O vacancy with added Se near the amorphous SiO₂/amorphous InGaZnO₄ interface, 0.8 Å into the amorphous InGaZnO4 from interface 1 by r2SCAN (remark: one site in one model; shallow levels aren't counted; includes a wider rearrangement of the stack; a more oxidized form may be more stable) -> most stable defect charge state with the Fermi energy at the amorphous InGaZnO₄ valence-band edge 4 e, equilibrium defect charge in the n-type limit, EF = EC of amorphous InGaZnO₄ 0.00 e